First-principles data

Calculations on SrFe2OS2 [Pmmn] with r²SCAN yield a root-mean-square displacement of oxygen atoms along a at 298 K of 0.104 angstrom, an RMS atomic displacement (O, b axis, 298 K) of 0.090 angstrom, a u_rms of O along c at 298 K of 0.106 angstrom, a root-mean-square displacement of sulfur atoms along a at 298 K of 0.092 angstrom, an RMS atomic displacement (S, b axis, 298 K) of 0.099 angstrom and a u_rms of S along c at 298 K of 0.094 angstrom.

With r²SCAN, we obtain for monoclinic YO2H a root-mean-square displacement of yttrium atoms along a at 298 K of 0.069 angstrom, an RMS atomic displacement (Y, b axis, 298 K) of 0.064 angstrom, a u_rms of Y along c at 298 K of 0.065 angstrom, a root-mean-square displacement of oxygen atoms along a at 298 K of 0.079 angstrom, an RMS atomic displacement (O, b axis, 298 K) of 0.093 angstrom and a u_rms of O along c at 298 K of 0.081 angstrom.

Calculations on SnMnTeO6 [#163] with r²SCAN+U yield a u_rms of Mn along c at 298 K of 0.083 angstrom, a root mean square atomic displacement (Mn, ⊥ c, 298 K) of 0.085 angstrom, a u_rms of Sn along c at 298 K of 0.082 angstrom, a root mean square atomic displacement (Sn, ⊥ c, 298 K) of 0.058 angstrom, a u_rms of Te along c at 298 K of 0.066 angstrom and a root mean square atomic displacement (Te, ⊥ c, 298 K) of 0.055 angstrom.

With r²SCAN, we obtain for Al9Co3Y2 [#63] a root-mean-square displacement of aluminum atoms along a at 298 K of 0.071 angstrom, an RMS atomic displacement (Al, b axis, 298 K) of 0.072 angstrom and a u_rms of Al along c at 298 K of 0.080 angstrom.

With r²SCAN+U, we obtain for FeMnMg30O32 [#47] a root-mean-square displacement of magnesium atoms along a at 298 K of 0.063 angstrom, an RMS atomic displacement (Mg, b axis, 298 K) of 0.063 angstrom, a u_rms of Mg along c at 298 K of 0.063 angstrom, a root-mean-square displacement of manganese atoms along a at 298 K of 0.061 angstrom, an RMS atomic displacement (Mn, b axis, 298 K) of 0.063 angstrom and a u_rms of Mn along c at 298 K of 0.062 angstrom.

Calculations on Zn2Al2S5 [P21] with r²SCAN yield a root-mean-square displacement of sulfur atoms along a at 298 K of 0.097 angstrom, an RMS atomic displacement (S, b axis, 298 K) of 0.095 angstrom and a u_rms of S along c at 298 K of 0.097 angstrom.

With r²SCAN, we obtain for Gd3ZnAlS7 [P63] a u_rms of Gd along c at 298 K of 0.096 angstrom, a root mean square atomic displacement (Gd, ⊥ c, 298 K) of 0.093 angstrom, a u_rms of Zn along c at 298 K of 0.160 angstrom, a root mean square atomic displacement (Zn, ⊥ c, 298 K) of 0.101 angstrom, a u_rms of Al along c at 298 K of 0.080 angstrom and a root mean square atomic displacement (Al, ⊥ c, 298 K) of 0.093 angstrom.

With r²SCAN, we obtain for MoGe2 [#62] a root-mean-square displacement of molybdenum atoms along a at 298 K of 0.051 angstrom, an RMS atomic displacement (Mo, b axis, 298 K) of 0.051 angstrom, a u_rms of Mo along c at 298 K of 0.048 angstrom, a root-mean-square displacement of germanium atoms along a at 298 K of 0.062 angstrom, an RMS atomic displacement (Ge, b axis, 298 K) of 0.062 angstrom and a u_rms of Ge along c at 298 K of 0.064 angstrom.